Computed values

At the PBE level, Os4PbB4 (P42/n) shows a net magnetic moment of 0.00 μB per atom. According to r2SCANh, Mg3ZnO4 (Cmmm) has a net magnetic moment of 0.00 μB per atom. At the r2SCAN level, LaEuTi2O6 (Imm2) (remark: the magnetic order is undecided) shows a net magnetic moment of 0.66 μB per atom. At the r2SCAN+U level, barium nickel vanadate (BaNi2V2O8) (R-3) shows a calculated least direct gap of 3.15 eV. According to r2SCAN, Co6P (P4/mmm) has a largest atomic moment of 2.10 μB, a magnetisation of 1.39 T, a size of the spin polarisation at Fermi level of 66 % and a lead of parallel spins over the best other order of 311 meV per magnetic atom. According to r2SCAN+rVV10, Ba2SnTe3 (P-3m1) has a net magnetic moment of 0.00 μB per atom. According to r2SCAN+D4, Hg3SO4 (C2/m) has a formation energy of -0.90 eV per atom. At the r2SCAN level, Ca2PbI6 (P4_2/m) shows a net magnetic moment of 0.00 μB per atom. According to r2SCAN, PdTa2S6 (C2/m) has a density of 5.93 g/cm³, an energy above competing phases of -30 meV/atom, a cohesive energy of 5.14 eV/atom and a states at Fermi level of 0.05 per eV per atom. According to r2SCAN, LiY2S2F3 (P4mm) has a volume of 15.8 Å³ per atom. At the r2SCAN level, LiTlCd2O4 (Cm) shows a volume of 14.8 Å³ per atom. At the r2SCAN+U level, Na3MnGaO3F2 (P3m1) shows a gain of the lowest order found, collinear or not, over the try's own of 20.6 meV per magnetic atom, a gain of a non-collinear order with the crystal held of 28.7 meV per magnetic atom, an angle between the nearest spins that lie on no one line of 120 °, a gain of a non-collinear order over the lowest collinear one of 20.6 meV per magnetic atom, a gain of a non-coplanar order over the lowest flat or collinear one of 0.0 meV per magnetic atom and a lead of the lowest order, collinear or not, over parallel spins of 232 meV per magnetic atom. According to PBE, KRhHg3 (Pm-3m) has a volume of 30.2 Å³ per atom. At the r2SCAN+U level, LiZn2V3O8 (C2/m) shows a volume of 10.2 Å³ per atom. According to r2SCAN+rVV10, harmonic, NaSbTeSe (R3m) has a lowest optical phonon at Γ (negative if imaginary) by r2SCAN of 61 cm⁻¹, a highest phonon at Γ without the LO shift by r2SCAN of 181 cm⁻¹, a lowest phonon among the waves that double the cell (negative if imaginary) by r2SCAN of 33 cm⁻¹, a most imaginary phonon (negative, or 0 if there is none) by r2SCAN of 0 cm⁻¹, a top of the phonon spectrum by r2SCAN of 196 cm⁻¹ and a mean phonon frequency by r2SCAN of 106 cm⁻¹. According to r2SCAN+U+rVV10, CaMnF5 (C2/c) has a largest atomic moment of 3.25 μB, a magnetisation of 0.00 T and a lead of parallel spins over the best other order of -20 meV per magnetic atom.